zinc indium gallium oxide (ZnInGaO$_{4}$) [R3m], point defect Ba$_{\mathrm{In}}$, ordered model, charge -1, no free-carrier scattering, 1e20 defects/cm³, averaged over directions / r2SCAN + T-matrix and Boltzmann transport (remark: this method missed its lab check on dopants that give free carriers; the defect's scattering is probably a little low; the real, disordered material conducts heat much less well; probably a little high, from the phonon mesh) / reduction in lattice thermal conductivity at 300 K 18 % / defect contribution to the thermal resistivity at 300 K 9.4 m K/kW
one Si atom on free-standing monolayer h-BN with a single B vacancy whose 3 rim atoms are replaced by O, where it lands / r2SCAN+rVV10 / harmonic wavenumber ν̃ of the highest-frequency guest mode (rigid membrane) 532 cm-1 / harmonic vib. freq. of the guest (2nd highest, frozen host) 341 cm-1 / wavenumber of the guest's 3rd highest vibration in the harmonic approximation (sheet immobilized) 136 cm-1
additional tantalum atom in the amorphous Al$_{2}$O$_{3}$ matrix, Fermi level at mid-gap / r2SCAN+rVV10 on r2SCAN geometries (remark: not checked against measurements; a learned potential made the glass; a higher charge may be more stable) / most stable charge state 3 e
HBr adsorbate on c(2×2) Cl/Cu(100), 0.5 ML Cl at fourfold hollows, coverage 0.99 per nm², intact / r2SCAN+rVV10 (remark: not checked against measurements) / adsorbate binding energy E$_{b}$ (more negative = stronger binding) -0.18 eV